First-principles data

HfRu5Al4 [P4/mmm] by r2SCAN -> formation energy from the elements -0.72 eV atom⁻¹
NpCu2Ge2 [I4/mmm] by r2SCAN -> formation energy from the elements -0.45 eV atom⁻¹
Lu3Ru2Cu [P4/mmm] by r2SCAN -> formation energy from the elements -0.45 eV atom⁻¹
La2Mg4NiRu [Amm2] by r2SCAN -> formation energy from the elements -0.18 eV atom⁻¹
MgTaNbO6 [P21212] by r2SCAN -> formation energy from the elements -3.07 eV atom⁻¹
Y6Fe2Au [Immm] by r2SCAN -> formation energy from the elements -0.15 eV atom⁻¹
ThReCl [P-3m1] by r²SCAN+rVV10 -> formation energy from the elements -1.13 eV atom⁻¹
TaVNiIr [Pmmm] by r2SCAN -> formation energy from the elements -0.43 eV atom⁻¹
CoIr [P4/mmm] by r2SCAN -> formation energy from the elements 0.07 eV atom⁻¹
Sr2Au6SiAs [Pmmn] by r2SCAN -> formation energy from the elements -0.55 eV atom⁻¹
SrScF5 [Immm] by r2SCAN -> formation energy from the elements -4.21 eV atom⁻¹
Ce5Am2O13 [R3m] by r2SCAN -> formation energy from the elements -3.58 eV atom⁻¹
Cr4Si2O7Cl2 [Pc] by r²SCAN+U -> formation energy from the elements -2.26 eV atom⁻¹
C16H15Br3S2 [P-1] by r²SCAN+rVV10 -> formation energy from the elements -0.02 eV atom⁻¹
C16H18N2O3 [P21] by r²SCAN+rVV10 -> formation energy from the elements -0.21 eV atom⁻¹
ordered Hf0.25Zr0.75 [Pmmn] by r2SCAN -> formation energy from the elements 0.01 eV atom⁻¹